Calculated properties

Task: estimate the DFT (PBE) result for tantalum sulfide (Ta₂S₅) in P2/m.
Answer: average volume per atom 24.8 Å³ per atom